compound & symmetry & theory & result \\
\hline
Nb$_{3}$Ga$_{2}$N & No. 213 & r2SCAN & average Bader charge of Nb 0.93 e; average Bader charge of Ga -0.53 e; average Bader charge of N -1.72 e \\
BaGa$_{4}$Te$_{7}$ & No. 31 & r2SCAN+rVV10 & average Bader charge of Ba 1.50 e; average Bader charge of Ga 0.68 e; average Bader charge of Te -0.60 e \\
AgCuCo$_{2}$F$_{8}$ & No. 65 & r2SCAN+U & average Bader charge of Ag 1.12 e; average Bader charge of Cu 1.56 e; average Bader charge of Co 1.58 e; average Bader charge of F -0.73 e \\
ZrV14W & Cmmm & r2SCAN & average Bader charge of Zr 0.69 e; average Bader charge of V 0.06 e; average Bader charge of W -1.59 e \\
Fe$_{5}$Rh$_{6}$Ge & No. 10 & r2SCAN & average Bader charge of Fe 0.68 e; average Bader charge of Rh -0.63 e; average Bader charge of Ge 0.37 e \\
Cr$_{2}$MoO$_{8}$ & No. 8 & r2SCAN+U+rVV10 & average Bader charge of Cr 2.17 e; average Bader charge of Mo 2.90 e; average Bader charge of O -0.90 e \\
γ-Au5Zn8 & I-43m & r2SCAN & average Bader charge of Au -0.68 e; average Bader charge of Zn 0.42 e \\
C30H30Gd2N2O16 & P-1 & r2SCAN+rVV10 & average Bader charge of N -1.31 e; average Bader charge of H 0.15 e; average Bader charge of Gd 2.28 e; average Bader charge of C 0.46 e; average Bader charge of O -1.27 e \\